DFT results

| compound | symmetry | case | theory | remark | result |
|---|---|---|---|---|---|
| hexagonal NbS$_2$ | P6$_3$/mmc | uniaxial [11$\bar{2}$0] strain of -2% | r2SCAN+D3(BJ) | - | near-Fermi-level density of states (DOS, window half-width ≈ 0.4 eV) 0.562 states/eV per atom; elastic strain energy 3.862 meV per atom; axial stress under uniaxial loading (tensile positive) -3.472 GPa |
| cubic HfAuCu$_4$ | F$\bar{4}$3m | - | PET-MAD-S 1.6 (machine-learned potential) | - | shear modulus (VRH average) 76.70 GPa; Hill Young's modulus E$_H$ 196.5 GPa; second-order elastic constant C$_{11}$ 234.7 GPa; second-order elastic constant C$_{12}$ 106.8 GPa; second-order elastic constant C$_{44}$ 86.64 GPa; Poisson's ratio (Voigt–Reuss–Hill average) 0.281 |
| rhombohedral Zn$_6$S$_3$Se$_2$Te | R3m | [0001], [1$\bar{1}$00] shear strain component = +3% | GGA-PBEsol | - | elastic strain energy 1.521 meV per atom; shear stress σ$_s$ 0.745 GPa |
| trigonal RbIrAsO$_6$ | P312 | - | MACE-MPA-0 (machine-learned potential) | - | second-order elastic constant C$_{44}$ 8.93 GPa; Poisson's ratio (Voigt–Reuss–Hill average) 0.348; longitudinal wave velocity of the polycrystalline aggregate 3.525 km/s; speed of sound (shear waves, polycrystal) 1.700 km/s; Debye temperature Θ$_D$ from the average sound velocity 224.9 K |
| Hf2ReS3Se3 | Cm | +1% biaxial strain in the (001) plane | r2SCAN+D3(BJ) | - | average volume per atom 22.1 A^3/atom |
| La3Au3Al4Ga2 | Cm | +3.6% shear strain between [001] and [010] | PET-OMat-S (machine-learned potential) | - | elastic strain energy 2.429 meV per atom; shear stress σ$_s$ 0.976 GPa |
| orthorhombic CdNi$_5$ | Cmmm | - | GGA-PBEsol | - | ρ$_{calc}$ 9.596 g/cm3; mean NN distance 2.459 Å; unit-cell parameter a 3.619 Å; b 10.77 Å; c-axis lattice parameter 3.605 Å; mean bond length between the Cd site and its 12 nearest neighbours 2.594 Å |
| monoclinic NbCrTi$_4$Si$_2$C$_8$ | Pm | - | r²SCAN | doubtful | max. atomic spin moment m$_s$ 1.938 μ_B |
| monoclinic Zn$_5$S$_2$SeTe$_2$ | Cm | - | PET-OMAD-S (machine-learned potential) | - | shear modulus (VRH average) 27.26 GPa; Hill Young's modulus E$_H$ 71.02 GPa; Poisson's ratio (Voigt–Reuss–Hill average) 0.303; longitudinal wave velocity of the polycrystalline aggregate 4.298 km/s; speed of sound (shear waves, polycrystal) 2.286 km/s; Debye temperature Θ$_D$ from the average sound velocity 267.1 K |
| Al6O | R-3m | - | GAM | - | theoretical band gap E$_g$ 0.00 eV |
| SrCuMnGe2 | I-4m2 | +2% uniaxial strain along [001] | MACE-MPA-0 (machine-learned potential) | - | average volume per atom 19.7 A^3/atom |
| cubic BaVO$_3$ | Pm$\bar{3}$m | - | LDA | - | near-Fermi-level density of states (DOS, window half-width ≈ 0.2 eV) 0.355 states/eV per atom; near-E$_F$ spin polarization 7.99 %; max. atomic spin moment m$_s$ 0.209 μ_B |
| tetragonal BeHgGeSe$_4$ | I$\bar{4}$ | - | r²SCAN | - | formation energy -0.46 eV/atom |
| tetragonal Ba$_2$Ca$_4$TiO$_8$ | I4/mmm | - | GGA-PBEsol | - | median of the energy distribution of optical transitions 7.718 eV |
| orthorhombic InVO$_4$ | - | +1% (001) biaxial strain | r²SCAN | - | theoretical band gap E$_g$ 3.59 eV |
| tetragonal Ta$_8$Sb | I4/mmm | - | PET-OMat-S (machine-learned potential) | doubtful: the cell is unstable against strain in DFT | K$_0$ 172 GPa |